InGa3Al4P8 (space group R3m), Pb dopant on an Al site (Pb(Al)) (site 2 of 4), substituted fraction x = 1/12
functional: r2SCAN+rVV10
remark: doubtful
total spin magnetic moment of the cell: 0.125 Bohr magnetons
largest atomic spin magnetic moment: 0.017 Bohr magnetons

KScIn2Br6 (space group R3), Cd substituting for In (site 2 of 2), 1 in 6
functional: DFT-r2SCAN
total spin magnetic moment of the cell: 1 Bohr magnetons
largest atomic spin magnetic moment: 0.317 Bohr magnetons

chalcopyrite CuGaS2 (space group I-42d), Sb dopant on a S site (Sb(S)), substituted fraction x = 1/16
functional: AM05
remark: doubtful
total spin magnetic moment of the cell: 0.066 Bohr magnetons
largest atomic spin magnetic moment: 0.023 Bohr magnetons

Hg4SSe3 (space group Pmn21), P dopant on a Se site (P(Se)) (site 2 of 2), substituted fraction x = 1/12
functional: DFT-r2SCAN
remark: doubtful
total spin magnetic moment of the cell: 0.499 Bohr magnetons
largest atomic spin magnetic moment: 0.076 Bohr magnetons

chalcopyrite AgAlS2, Sb dopant on a S site (Sb(S)), substituted fraction x = 1/16
functional: DFT-r2SCAN
total spin magnetic moment of the cell: 0.998 Bohr magnetons
largest atomic spin magnetic moment: 0.253 Bohr magnetons

rock-salt SnTe, Mo dopant on a Sn site (Mo(Sn)), substituted fraction x = 1/16
functional: LC-ωPBE
total spin magnetic moment of the cell: 4 Bohr magnetons
largest atomic spin magnetic moment: 2.697 Bohr magnetons

Sr3TiO5 (space group I4/mcm), vanadium dopant on a Ti site, substituted fraction x = 1/4
functional: DFT-PBEsol
total spin magnetic moment of the cell: 1 Bohr magnetons
largest atomic spin magnetic moment: 0.703 Bohr magnetons

TaVIr2Ge2 (space group Pm), neutral Ir-site vacancy (v(Ir)) (site 6 of 8), supercell of 48 atoms
functional: r2SCAN+D3(BJ)-ATM
total spin magnetic moment of the cell: 1 Bohr magnetons
largest atomic spin magnetic moment: 1.425 Bohr magnetons

rock-salt SrO (space group Fm-3m), As substituting for O, 1 in 16
functional: DSH
remark: doubtful
total spin magnetic moment of the cell: 1 Bohr magnetons

YSc5N6 (space group P4/mmm), neutral Sc-site vacancy (V(Sc)) (site 2 of 3), supercell of 48 atoms
functional: DFT-r2SCAN
remark: doubtful: the moment doesn't fit the electron count, so bands are partly filled on this k-mesh
total spin magnetic moment of the cell: 1.349 Bohr magnetons
largest atomic spin magnetic moment: 0.228 Bohr magnetons

Mn2CoAl (space group F-43m), Si dopant on an Al site (Si(Al)), substituted fraction x = 1/8
functional: r2SCAN+rVV10
total spin magnetic moment of the cell: 65 Bohr magnetons
largest atomic spin magnetic moment: 3.694 Bohr magnetons

RbKPdBr4 (space group Pmmm), neutral Pd-site vacancy (V(Pd)), supercell of 28 atoms
functional: AM05
total spin magnetic moment of the cell: 1.999 Bohr magnetons
largest atomic spin magnetic moment: 0.338 Bohr magnetons

pyrochlore Ca2Sb2O7, neutral antisite Ca on the Sb sublattice (Ca(Sb)), supercell of 44 atoms
functional: DFT-r2SCAN
total spin magnetic moment of the cell: 3 Bohr magnetons
largest atomic spin magnetic moment: 0.546 Bohr magnetons

BaCdSbF (space group P4/nmm), Si dopant on a Sb site (Si(Sb)), x_Si = 12.5%
functional: DFT-PBEsol
remark: doubtful
total spin magnetic moment of the cell: 0.293 Bohr magnetons
largest atomic spin magnetic moment: 0.037 Bohr magnetons

RbSnCl2I (space group P-1), neutral Rb self-interstitial (Rb(i)), supercell of 30 atoms
functional: DFT-r2SCAN
total spin magnetic moment of the cell: 1 Bohr magnetons
largest atomic spin magnetic moment: 0.166 Bohr magnetons

beta-SeO2, Fe dopant on a Se site (Fe(Se)) (site 2 of 2), substituted fraction x = 1/8
functional: r2SCAN+rVV10
total spin magnetic moment of the cell: 4 Bohr magnetons
largest atomic spin magnetic moment: 2.935 Bohr magnetons